crystal	space group	functional	formation energy [eV/atom]	observed
zirconium(IV) sulfate (Zr(SO4)2)	Pnma, no. 62	r2SCAN+rVV10	-2.1	formation enthalpy = -2217.1 kJ/mol, or -2.089 eV/atom (298 K)